Calculated properties

compound & symmetry & case & theory & remark & work function [eV] & observed \\
\hline
Ti2CN & P4/mmm & (110) surface, 8.6 Å film & DFT (PBE) & - & 3.61 & - \\
rock salt cadmium sulphide & - & (0 0 1) face, 8.1 Å slab & vdW-DF2 & - & 5.35 & CdS (P63mc): work function = 4.7 eV \\
PtNiSi$_{2}$ & No. 31 & (1 0 0) face, 3.5 Å slab & revPBE & - & 4.81 & - \\
rock-salt ZrN & Fm-3m & (001) surface, 9.1 Å film & revPBE & - & 1.86 & ZrN (Fm-3m): work function = 3.9 eV \\
NiCuSi & No. 216 & (1 1 0) face, 3.8 Å slab & DFT (PBEsol) & - & 4.60 & - \\
LiMoC$_{2}$ & No. 166 & (11-20) face, 9.2 Å slab & DFT (PBEsol) & - & 4.60 & - \\
nickel monoaluminide & - & thin (110)-oriented layer, ca. 8 Å thick, outermost aluminum exchanged for iron & vdW-DF & - & 4.31 & - \\
VMoN$_{2}$ & No. 164 & (10-10) face, 4.8 Å slab & DFT (PBE) & - & 4.56 & - \\
MnFeGaAs & No. 4 & (0 0 1) face, 14.0 Å slab & DFT (PBEsol) & - & 4.51 & - \\
yttrium monochloride & - & two-dimensional (2D) nanosheet & hybrid DFT (HSE06) & - & 4.73 & - \\
rock salt nickel hydride & - & (0 0 1) face, 9.3 Å slab & DFT (PBE) & - & 4.82 & - \\
ZrTiTe$_{4}$ & No. 10 & two-dimensional (2D) nanosheet, 1L nanosheet & PBE+D3(BJ) & - & 4.84 & - \\
TiSnSe$_{4}$ & No. 10 & two-dimensional (2D) nanosheet, 1L nanosheet & DFT (LDA) & - & 5.91 & - \\
NbMo$_{2}$ & No. 69 & (1 0 0) face, 7.9 Å slab & DFT (LDA) & - & 4.28 & - \\
VReSi4 & C2/m & (100) surface, 7.7 Å film & DFT (PBE) & - & 4.36 & - \\
InBiPBr & - & S substituting for Br in a sheet, under +2% of biaxial strain in its plane, 11.1% S & DFT (PBEsol) & doubtful & 5.35 & - \\